Simulation summary

* monoclinic Ca$_3$Zn$_2$As$_4$ (C2/m), point defect In$_{\mathrm{Zn}}$, sublattice concentration 1/8: PET-OMat-S (machine-learned potential) substitution energy E$_{sub}$ 0.55 eV
* monoclinic Ti$_3$NbGe$_5$Si$_3$ (P2), point defect Zn$_{\mathrm{Ge}}$ (next to 4 Ge, 1 Nb, 5 Si and 4 Ti), sublattice concentration 1/15: optB86b-vdW density of states within about 0.4 eV of the Fermi energy 0.369 states/eV per atom
* cubic TiPtCu$_4$ (F$\bar{4}$3m): PBEsol density of states within about 0.4 eV of the Fermi energy 0.505 states/eV per atom, G$_{VRH}$ 77.87 GPa, modulus of elasticity (Hill average) 206.0 GPa, elastic constant C$_{11}$ 303.3 GPa, elastic constant C$_{12}$ 138.4 GPa, elastic constant C$_{44}$ 74.97 GPa
* tetragonal Cs$_2$GeF$_2$Cl$_4$(100) surface (I4/mmm), film 7.0 angstroms in thickness: HSE06 conduction band minimum below the vacuum level 2.70 eV